* SnNiRhLaAs (P4/nmm, No. 129), neutral interstitial boron atom (B_{i}), 30-atom host supercell: HSE06 DOS near EF (about ±0.4 eV) 0.406 states/eV per atom
* Mo4WTa3 (P4/mmm, No. 123), neutral tantalum-on-molybdenum antisite defect (Ta_{Mo}) (8-fold site), 32-atom host supercell: PBEsol DOS near EF (about ±0.4 eV) 0.588 states/eV per atom
* Al4PtRu3 (Pmmm, No. 47), zinc on the aluminum site (Zn_{Al}) (next to 6 Al and 8 Ru), 1-in-16 replacement: r2SCAN DOS near EF (about ±0.4 eV) 0.534 states/eV per atom
* Co3VSi5 (I-4m2, No. 119), platinum on the cobalt site (Pt_{Co}) (next to 8 Si), 1-in-12 replacement: PBEsol DOS near EF (about ±0.4 eV) 0.326 states/eV per atom
* Al5RhY (P4/mmm, No. 123): PBEsol (remark: doubtful) DOS near EF (about ±0.4 eV) 0.249 states/eV per atom
* Al6Ga2Ru (P31m, No. 157): MVS DOS near EF (about ±0.4 eV) 0.214 states/eV per atom
* TiRhAl5 (P4/mmm), neutral Rh vacancy, 28-atom cell: r2SCAN+rVV10 DOS near EF (about ±0.4 eV) 0.402 states/eV per atom
* LiRhGa2 (Fm-3m), Fe substituting for Rh, 1 in 8: r2SCAN+rVV10 DOS near EF (about ±0.4 eV) 0.358 states/eV per atom, spin polarization near EF -4.87 %, maximum site-projected spin moment 2.349 Bohr magnetons
* Ti2SiGe3 (C222, No. 21), neutral germanium vacancy (V_{Ge}) (10-fold site), 36-atom host supercell: TM DOS near EF (about ±0.4 eV) 0.474 states/eV per atom
* Hf4N5 (I4/m, No. 87), neutral hafnium vacancy (V_{Hf}), 36-atom host supercell: r2SCAN+SOC DOS near EF (about ±0.4 eV) 0.001 states/eV per atom
* Ni3Ti2 (C2/m, No. 12): r2SCAN+rVV10 DOS near EF (about ±0.4 eV) 0.797 states/eV per atom
* NbFeGe (Pnma): HSE03 DOS near EF (about ±0.4 eV) 0.491 states/eV per atom
* Co3Si (P63/mmc, No. 194), titanium on the cobalt site (Ti_{Co}), 1-in-18 replacement: HISS DOS near EF (about ±0.4 eV) 0.297 states/eV per atom
* Ga4YLa3 (P4/mmm, No. 123), neutral lanthanum vacancy (V_{La}) (14-fold site), 32-atom host supercell: r2SCAN+SOC DOS near EF (about ±0.4 eV) 0.663 states/eV per atom
* K2NbRuO6 (Fm-3m), N substituting for O, 1 in 24: PBEsol DOS near EF (about ±0.4 eV) 0.422 states/eV per atom
* Ni5Fe3 (R3m, No. 160), aluminum on the nickel site (Al_{Ni}) (site 1 of 5), x_Al = 5%: r2SCAN DOS near EF (about ±0.4 eV) 0.891 states/eV per atom, spin polarization near EF -67.51 %, cell spin magnetic moment 45.1 Bohr magnetons, maximum site-projected spin moment 2.800 Bohr magnetons